Simulation summary

DFT-PBEsol gives Ni₃AuS (space group Pm3̄m) a bulk modulus B of 161 GPa.
DFT-PBEsol predicts that Zr6FeGaSn (space group P-6) (-3% biaxial strain in the (0001) plane) has a D(E) averaged from about 0.2 eV below to about 0.2 eV above EF of 1.258 states/eV per atom, a strain energy per atom of 15.02 meV per atom and a mean in-plane stress (negative in compression) of -3.429 GPa.
MACE-MPA-0 (machine-learned potential) gives Ru₂PtAl₄ (space group R3̄m) a volume per atom of 14.9 Å³ per atom.
DFT-PBEsol predicts that TiTa₂Al₂ (space group P4/mbm) (lattice parameters set to TiMo₂Al₂ values) has a single-crystal elastic constant C33 of 308.4 GPa, a single-crystal elastic constant C44 of 177.1 GPa, a Poisson's ratio (Voigt–Reuss–Hill average) of 0.257, a longitudinal sound velocity vl (polycrystalline) of 6.221 km s⁻¹, a S-wave velocity of the polycrystalline material of 3.558 km s⁻¹ and a ΘD (elastic) of 474.7 K.